DFT results

| Crystal | Symmetry | System | Theory | Remark | Result |
|---|---|---|---|---|---|
| FrVTe$_2$ | C2/c, #15 | (001) surface plane, 11.3 Å film | v2-sregTM | doubtful: the cell's symmetry or starting geometry may have kept it from a lower structure | electronic density of states near the Fermi level (within about 0.2 eV) 0.374 states/eV per atom; spin polarization near the Fermi level 99.97 % |
| SrPd$_2$Bi$_2$ | P$\bar{1}$, #2 | - | r2SCAN+rVV10+SOC | - | electronic density of states near the Fermi level (within about 0.4 eV) 0.465 states/eV per atom |
| CaWO$_4$ | I4$_1$/a, #88 | (101) surface plane, 4.7 Å film | PBEsol | - | conduction band minimum below the vacuum level 2.38 eV |
| Rh$_2$Al$_3$ | P$\bar{3}$m1, #164 | (10$\bar{1}$0) surface plane, 10.8 Å film | HISS | - | computed bandgap 0.00 eV |